r²SCAN predicts that type-I clathrate Si [Pm-3n] (for T = 600 K) has a 50% thermal conductivity accumulation frequency at 100 nm grain size of 95 1/cm and a 90% thermal conductivity accumulation frequency at 100 nm grain size of 238 1/cm.